{"compound": "wurtzite ZnO with Ca on 25% of the cation sites", "system": "(0001) film at 0% biaxial strain, one quasi-random Zn36Ca12O48 cell, uniform polarization reversal through the layered hexagonal structure", "method": "r2SCAN+rVV10", "remark": "this method missed its lab check; real films switch at far lower fields", "intrinsic coercive field from the maximum slope of the switching path, forward [MV/cm]": 20.7, "Ec,int from the path's maximum slope, backward direction [MV/cm]": 19.5}
{"compound": "ZrO2:Ti (Pca2₁, Ti on 12.5% of cation sites)", "system": "0% biaxially strained (001) film, disorder represented by a single Zr28Ti4O64 SQS, concerted polarization flip, polar and spacer layers exchanging roles", "method": "DFT-LDA", "remark": "the same calculation in r2SCAN+rVV10 missed its lab check; real films switch at far lower fields", "intrinsic coercive field from the maximum slope of the switching path, forward [MV/cm]": 9.5, "Ec,int from the path's maximum slope, backward direction [MV/cm]": 8.5}
{"compound": "Y,Ti-codoped polar orthorhombic (Pca2_1) HfO2 with Y on 12.5% and Ti on 6.25% of the cation sites and compensating vacancies on 3.12% of the O sites", "system": "stress-free cell, one SQS of composition Hf26Y4Ti2O62, uniform +P to -P reversal, polar ↔ spacer layers", "method": "DFT (PBEsol)", "remark": "the same calculation in r2SCAN+rVV10 missed its lab check; the polar phase is strongly distorted; real films switch at far lower fields", "intrinsic coercive field from the maximum slope of the switching path, forward [MV/cm]": 13.4, "Ec,int from the path's maximum slope, backward direction [MV/cm]": 4.3}
{"compound": "wurtzite-phase Al0.75Sc0.25N in which arsenic occupies 8.33% of the anion positions", "system": "no applied stress, one quasirandom Al36Sc12N44As4 supercell, single-domain homogeneous reversal by way of the h-BN-type structure", "method": "DFT-LDA", "remark": "the same calculation in r2SCAN+rVV10 missed its lab check; real films switch at far lower fields", "intrinsic coercive field from the maximum slope of the switching path, forward [MV/cm]": 21.4, "Ec,int from the path's maximum slope, backward direction [MV/cm]": 19.9}
{"compound": "Al-substituted polar orthorhombic HfO2 with Al on 12.5% of cation sites and 3.12% of the O sites vacant to compensate it", "system": "-2% biaxially strained (001) film, disorder represented by a single Hf28Al4O62 SQS, concerted polarization flip, polar and spacer layers exchanging roles", "method": "DFT (r2SCAN)", "remark": "the same calculation in r2SCAN+rVV10 missed its lab check; a more distorted form of the stress-free polar phase is lower; real films switch at far lower fields", "intrinsic coercive field from the maximum slope of the switching path, forward [MV/cm]": 5.8, "Ec,int from the path's maximum slope, backward direction [MV/cm]": 7.3}
{"compound": "HfO2 (orthorhombic, Pca21, polar) with 3.12% of the anions replaced by N and 3.12% by H", "system": "Hf32O60N2H2 simulation cell under stress-free conditions, homogeneous 180° switching through the Pbcm structure with oxygen crossing the metal-atom planes", "method": "r2SCAN+rVV10", "remark": "this method missed its lab check; real films switch at far lower fields", "intrinsic coercive field from the maximum slope of the switching path, forward [MV/cm]": 18.9, "Ec,int from the path's maximum slope, backward direction [MV/cm]": 18.8}
{"compound": "wurtzite-type GaN with magnesium substituted on 8.33% and hafnium on 8.33% of the cation sites", "system": "(0001) film with εxx = εyy = +2% in the film plane, one Ga40Mg4Hf4N48 SQS supercell, all dipoles reversed together via the layered hexagonal structure", "method": "DFT (r2SCAN)", "remark": "the same calculation in r2SCAN+rVV10 missed its lab check; real films switch at far lower fields", "intrinsic coercive field from the maximum slope of the switching path, forward [MV/cm]": 28.6, "Ec,int from the path's maximum slope, backward direction [MV/cm]": 28.2}
{"compound": "polar orthorhombic (Pca21) Hf0.5Zr0.5O2", "system": "(011) film at +2% biaxial strain, one quasi-random Hf16Zr16O64 cell, uniform polarization reversal through the tetragonal structure", "method": "DFT (PBEsol)", "remark": "the same calculation in r2SCAN+rVV10 missed its lab check; the tetragonal structure is distorted; real films switch at far lower fields", "intrinsic coercive field from the maximum slope of the switching path, forward [MV/cm]": 12.9, "Ec,int from the path's maximum slope, backward direction [MV/cm]": 12.9}
{"compound": "polar orthorhombic (Pca21) Hf0.5Zr0.5O2 with Pr on 6.25% of the cation sites and compensating vacancies on 1.56% of the O sites", "system": "stress-free, one quasi-random Hf15Zr15Pr2O63 cell, uniform polarization reversal with oxygen crossing the cation planes, through Pbcm", "method": "DFT-LDA", "remark": "the same calculation in r2SCAN+rVV10 missed its lab check; real films switch at far lower fields", "intrinsic coercive field from the maximum slope of the switching path, forward [MV/cm]": 17.6, "Ec,int from the path's maximum slope, backward direction [MV/cm]": 16.7}
{"compound": "wurtzite-type Al0.67Sc0.33N with zinc substituted on 2.08% and titanium on 2.08% of the cation sites", "system": "no applied stress, one quasirandom Al30Sc16TiZnN48 supercell, single-domain homogeneous reversal by way of the h-BN-type structure", "method": "DFT-LDA", "remark": "the same calculation in r2SCAN+rVV10 missed its lab check; real films switch at far lower fields", "intrinsic coercive field from the maximum slope of the switching path, forward [MV/cm]": 7.0, "Ec,int from the path's maximum slope, backward direction [MV/cm]": 6.0}
{"compound": "wurtzite-type AlN with calcium substituted on 16.7% and silicon on 16.7% of the cation sites", "system": "(0001) film with εxx = εyy = 0% in the film plane, one Al32Ca8Si8N48 SQS supercell, all dipoles reversed together via the layered hexagonal structure", "method": "DFT-LDA", "remark": "the same calculation in r2SCAN+rVV10 missed its lab check; real films switch at far lower fields", "intrinsic coercive field from the maximum slope of the switching path, forward [MV/cm]": 39.2, "Ec,int from the path's maximum slope, backward direction [MV/cm]": 41.0}
{"compound": "Mg-substituted polar orthorhombic Hf0.25Zr0.75O2 with Mg on 3.12% of cation sites and 1.56% of the O sites vacant to compensate it", "system": "stress-free cell, one SQS of composition Zr24Hf7MgO63, uniform +P to -P reversal, polar ↔ spacer layers", "method": "r2SCAN+rVV10", "remark": "this method missed its lab check; real films switch at far lower fields", "intrinsic coercive field from the maximum slope of the switching path, forward [MV/cm]": 10.1, "Ec,int from the path's maximum slope, backward direction [MV/cm]": 8.7}